Simulation summary

KCNS, (010)-oriented film, about 13 Å thick by PBEsol → ionization energy 5.96 eV
(11-20)-oriented KLiHgF6 surface (No. 149), 8.1 Å film by r2SCAN (remark: doubtful: the cells may differ in a second way, such as a distortion that only some of them made, so their differences needn't come from the stated change) → ionization energy 7.97 eV
ZnBr2 (zinc bromide) (No. 122), (110) surface, 8.2 Å film by HSE12 → ionization energy 8.19 eV
(001)-oriented K2CdSnS4 surface (No. 121), 13.4 Å film by HSE06 → ionization energy 6.41 eV
(101)-oriented BaPbCl4 surface (No. 123), 12.2 Å film by PBEsol → ionization energy 6.89 eV
(11-20)-oriented ordered In0.75Al0.25As surface (No. 156), 10.5 Å film by HISS → ionization energy 5.69 eV
(110)-oriented pyrite-type ruthenium disulfide surface (No. 205), 7.9 Å film by LDA → ionization energy 5.00 eV
ScTaO4 (scandium tantalate) (No. 31), (100) surface, 5.9 Å film by PBEsol → ionization energy 7.02 eV